{"compound": "Zr3Hf2TiGe2Si", "space_group": "Amm2", "method": "LDA", "remark": "doubtful: it includes the strain energy of another functional's geometry", "energy of mixing from Zr3Ti3Ge2Si and Zr3Hf3Ge2Si in the P-62m structure [meV/atom]": 5.699}